amorphous InGaZnO4 cooled from the melt at 270 K/ps, Zn atom (bonded to 4 O; to 3 O without the defect; 2.08 Å from the defect) at an O vacancy (charge +2; the missing O was bonded to 1 In and 3 Zn; nearest metals Zn at 1.9 Å, Zn at 2.1 Å, In at 2.6 Å, Zn at 2.9 Å and Ga at 3.3 Å) by r2SCAN meta-GGA (remark: not checked against measurements; a learned potential made the glass; includes a lasting rearrangement of the glass; without the cell's charged background, about 0.2 eV higher per unit of positive charge; with the core hole its sign may differ) → initial-state chemical shift of the Zn 1s binding energy from its mean in the defect-free film 0.02 eV, change in the atom's initial-state Zn 1s binding energy on introducing the defect -0.68 eV
a-In–Ga–Zn–O with cation ratio In:Ga:Zn = 1:3:6, Zn atom (bonded to 4 O; 3.80 Å from the defect) at interstitial H (charge -1; as H on metal; nearest metals Ga at 1.6 Å, Zn at 2.0 Å, Zn at 2.1 Å, Zn at 3.2 Å and Zn at 3.3 Å) by r2SCAN meta-GGA (remark: not checked against measurements; a learned potential made the glass; usually not the lowest form at this charge; without the cell's charged background, about 0.2 eV higher per unit of positive charge; with the core hole its sign may differ) → initial-state chemical shift of the Zn 1s binding energy from its mean in the defect-free film -0.36 eV, change in the atom's initial-state Zn 1s binding energy on introducing the defect -0.24 eV
a-Ga-Zn-O (cation ratio Ga:Zn = 1:5), Zn atom (bonded to 4 O; 4.00 Å from the defect) (the higher in shift of 2 such) at an O vacancy holding one H (charge -1; as H on metal; the missing O was bonded to 1 Ga and 3 Zn; nearest metals Zn at 1.4 Å, Zn at 1.9 Å, Zn at 2.0 Å, Ga at 2.3 Å and Zn at 3.3 Å) by r2SCAN meta-GGA (remark: not checked against measurements; a learned potential made the glass; it may ionize in a larger cell; metals trap two of the electrons, and in HSE06 such forms are almost never as stable as charge +1; without the cell's charged background, about 0.2 eV higher per unit of positive charge; with the core hole its sign may differ) → initial-state chemical shift of the Zn 1s binding energy from its mean in the defect-free film -0.21 eV, change in the atom's initial-state Zn 1s binding energy on introducing the defect -0.17 eV
a-In-Zn-O (cation ratio In:Zn = 1:3), Zn atom (bonded to 4 O; 2.39 Å from the defect) at interstitial H (charge +1; as a hydroxyl; nearest metals Zn at 2.4 Å, Zn at 2.4 Å, Zn at 2.5 Å, Zn at 2.9 Å and Zn at 2.9 Å) by r2SCAN meta-GGA (remark: not checked against measurements; a learned potential made the glass; without the cell's charged background, about 0.2 eV higher per unit of positive charge; with the core hole its sign may differ) → initial-state chemical shift of the Zn 1s binding energy from its mean in the defect-free film 0.19 eV, change in the atom's initial-state Zn 1s binding energy on introducing the defect 0.37 eV
amorphous In-Ga-Zn oxide (In:Ga:Zn = 1:1:4), Zn atom (bonded to 4 O; 3.42 Å from the defect) at an O vacancy (charge 0; the missing O was bonded to 1 Ga and 2 Zn; nearest metals Zn at 1.5 Å, Ga at 1.6 Å, Zn at 1.8 Å, Zn at 3.4 Å and In at 3.6 Å) by r2SCAN meta-GGA (remark: not checked against measurements; a learned potential made the glass; with the core hole its sign may differ) → initial-state chemical shift of the Zn 1s binding energy from its mean in the defect-free film -0.17 eV, change in the atom's initial-state Zn 1s binding energy on introducing the defect -0.03 eV
a-In–Ga–Zn–O with cation ratio In:Ga:Zn = 2:1:3, Zn atom (bonded to 5 O; 2.94 Å from the defect) at an O vacancy (charge +2; the missing O was bonded to 2 In, 1 Ga and 1 Zn; nearest metals In at 2.4 Å, In at 2.5 Å, Zn at 2.6 Å, Ga at 2.8 Å and Zn at 2.9 Å) by r2SCAN meta-GGA (remark: not checked against measurements; a learned potential made the glass; without the cell's charged background, about 0.2 eV higher per unit of positive charge; with the core hole its sign may differ) → initial-state chemical shift of the Zn 1s binding energy from its mean in the defect-free film -0.21 eV, change in the atom's initial-state Zn 1s binding energy on introducing the defect 0.08 eV